First-principles data

## C6 Mn20 W3 (space group R-3m, #166)
r²SCAN results
remark: the magnetic order is undecided
magnetization M: 0.0 μB/atom

## La2Al17 (space group R-3m), (01-12) surface
r²SCAN results
work function φ: 3.9 eV

## V3Si2O8 (space group P21/c), neutral O vacancy
r²SCAN results
total magnetic moment difference (cell with one vacancy minus perfect cell): 0.00 Bohr magnetons

## Al5 V4 (space group C2/m, #12)
r²SCAN results
magnetization M: 0.0 μB/atom

## Ge2 Hf1 O6 (space group P4<sub>2</sub>/mnm, #136)
r2SCAN+rVV10 results
calculated energy gap: 3.3 eV

## Cd1 K4 O3 (space group Cc, #9)
G0W0@r2SCAN results
calculated QP gap at the G0W0 level: 3.20 eV

## La1 Mg1 Na1 O6 Te1 (space group P2<sub>1</sub>/m, #11)
r²SCAN results
heat of formation: -2.4 eV atom⁻¹

## As3 Sc8 Se4 (space group C2/m, #12)
r²SCAN results
mean atomic volume: 21 A^3/atom

## Ba24VMo7O48 (space group P1)
r²SCAN results
crystal density: 6.16 g/cm³
formation energy ΔE<sub>cp</sub> relative to the most competing phases: 23 meV per atom
atomisation energy per atom: 5.67 eV atom⁻¹

## Ba8 C8 F16 O24 Tc1 Zn7 (space group Pm, #6)
r²SCAN results
bulk modulus K: 70 GPa

## Ca2 O4 Ru1 (space group P2<sub>1</sub>/c, #14), neutral O-site vacancy (V<sub>O</sub>)
r²SCAN results
total magnetic moment difference (cell with one vacancy minus perfect cell): 0.00 Bohr magnetons

## Au2 Ge1 (110) (space group Cmmm, #65)
r²SCAN results
surface energy: 0.4 J/m²